{"compound": "V6ZnIn intermetallic", "space_group": "P4/mmm, No. 123", "method": "DFT (r2SCAN)", "formation energy per atom [eV per atom]": 0.00}
{"compound": "ZrTi2Ni3As (zirconium titanium nickel arsenide)", "space_group": "Pmmn, No. 59", "method": "DFT (r2SCAN)", "formation energy per atom [eV per atom]": -0.63}
{"compound": "Sr4Mn2NCl9", "space_group": "P-421m, No. 113", "method": "r2SCAN+U+rVV10", "formation energy per atom [eV per atom]": -2.32}
{"compound": "MoGa2B (molybdenum gallium boride)", "space_group": "P2/c, No. 13", "method": "DFT (r2SCAN)", "formation energy per atom [eV per atom]": -0.24}
{"compound": "Mg3B2N4", "space_group": "P-6, No. 174", "method": "DFT (r2SCAN)", "formation energy per atom [eV per atom]": -0.94}
{"compound": "Hf2SiN4", "space_group": "Pnma", "method": "DFT (r2SCAN)", "formation energy per atom [eV per atom]": -1.55}
{"compound": "spinel MnFe2O4", "space_group": "Fd-3m", "method": "r2SCAN+U", "formation energy per atom [eV per atom]": -1.83, "observed": "formation enthalpy = -1228.8 kJ/mol (cubic, 298 K)"}
{"compound": "Cu3FeO6", "space_group": "Ibca", "method": "r2SCAN+U", "formation energy per atom [eV per atom]": -0.76}
{"compound": "Zn2Ti3O8 (zinc titanium oxide)", "space_group": "P63mc, No. 186", "method": "DFT (r2SCAN)", "formation energy per atom [eV per atom]": -2.78}
{"compound": "YB (yttrium boride)", "space_group": "Cmcm, No. 63", "method": "DFT (r2SCAN)", "formation energy per atom [eV per atom]": -0.44}
{"compound": "cuprite (cuprous oxide)", "method": "r2SCAN+U+rVV10", "formation energy per atom [eV per atom]": -0.56, "observed": "formation enthalpy = -168.6 kJ/mol (cuprite, 298 K)"}
{"compound": "Ba2CuInS4 (barium copper indium sulfide)", "space_group": "P21/c, No. 14", "method": "DFT (r2SCAN)", "formation energy per atom [eV per atom]": -1.54}